{"formula": "the third transition state in the aqueous oxidation of the Si-Si bond of Si(OH)3-Si(GeH3)3 (a cluster model of SiGe) by peracetic acid", "case": "3 further explicit waters, etchant at 1 mol/L, multistep oxidation; at this point: Si-O forms, Si-Si breaks, O-O breaks and H transfer", "xc": "B3LYP-D4/C-PCM", "distance between the central Si and the leaving Si [angstrom]": 2.427, "imaginary frequency (absolute value) [cm⁻¹]": 425}
{"formula": "first transition state in the aqueous oxidation of the Si-Si bond of SiF2-Si on an edge of a ten-atom cage cut from silicon and capped with H, as on a (100) face (a cluster model of silicon) by H2SO5", "case": "3 further explicit waters, etchant at 1 mol/L, its parts already together, multistep oxidation; at this point: Si-O forms and H transfer", "xc": "B3LYP-D4/C-PCM", "distance between the central Si and the leaving Si [angstrom]": 2.356, "imaginary frequency (absolute value) [cm⁻¹]": 389, "r(Si–O, forming) [angstrom]": 2.022, "angle of the bond being formed to the leaving-group bond [°]": 88}
{"formula": "second transition state in the aqueous cleavage of the Si-Si bond of SiH(OH)-Si on an edge of a ten-atom cage cut from silicon and capped with H, as on a (100) face (a cluster model of silicon) by water (helped by H3PO4)", "case": "3 further explicit waters, etchant at 1 mol/L, associative path; at this point: Si-Si breaks", "xc": "B3LYP-D4/C-PCM", "distance between the central Si and the leaving Si [angstrom]": 3.499, "imaginary frequency (absolute value) [cm⁻¹]": 38}
{"formula": "intermediate 1 in the cleavage of the Si-Si bond of Si(SiH3)(OH)2-SiH3, a cluster model of silicon, by OH⁻ in water", "case": "1 further explicit water, etchant at 1 mol/L, associative path; at this point: adduct", "xc": "B3LYP-D4/C-PCM", "distance between the central Si and the leaving Si [angstrom]": 2.382}